Computed values

the (112) Cu2HgSnTe2S2 surface (Fmm2, No. 42) was studied in r2SCAN+rVV10, where its surface energy σ equals 0.46 J/m².
Within DFT (r2SCAN), the (40-1) Cd2Ge2AsP3 surface (C2, No. 5) is found to have a surface energy σ of 0.73 J/m².
Within r2SCAN+rVV10, the (110) CNSOF5 surface (Pnma, No. 62) is found to have a surface energy σ of 0.12 J/m².
the (013) Sc2Co2Al surface (Immm, No. 71) was studied in DFT (r2SCAN), where its surface energy σ equals 1.63 J/m².
the (001) ZrRhSi surface (Pnma, No. 62) was studied in DFT (r2SCAN), where its surface energy σ equals 2.32 J/m².
Within r2SCAN+rVV10, the (001) Ag2HgGeTe2S2 surface (C2, No. 5) is found to have a surface energy σ of 0.39 J/m².
the (0001) SrTh3N4 surface (P6_3/mmc, No. 194) was studied in DFT (r2SCAN), where its surface energy σ equals 1.02 J/m².
Within r2SCAN+rVV10, the (001) BiInS3 surface (Pnma, No. 62) is found to have a surface energy σ of 0.27 J/m².
Within r2SCAN+rVV10, the (20-1) AgSbTe surface (C2/m, No. 12) (remark: perhaps lowered by a distortion) is found to have a surface energy σ of 0.32 J/m².
Within r2SCAN+rVV10, the (110) AgZn2InTe4 surface (I-4, No. 82) (remark: may be polar) is found to have a surface energy σ of 0.46 J/m².
Within DFT (r2SCAN), the (111) surface of Zr6C2O (Pnnm) is found to have a surface energy σ of 2.06 J/m².
Within DFT (r2SCAN), the (510) Hf5N2 surface (C2/c, No. 15) is found to have a surface energy σ of 2.07 J/m².
the (0001) Mg2Ir3Si surface (R-3m, No. 166) was studied in DFT (r2SCAN), where its surface energy σ equals 1.76 J/m².
the (11-20) Sm2(CN2)3 surface (R-3c, No. 167) was studied in DFT (r2SCAN), where its surface energy σ equals 0.64 J/m².
the (11-1) Na2CrF4 surface (P2_1/c, No. 14) was studied in DFT (r2SCAN), where its surface energy σ equals 0.30 J/m².
Within DFT (r2SCAN), the (015) TcNi2 surface (Immm, No. 71) (non-spin-polarized) is found to have a surface energy σ of 2.73 J/m².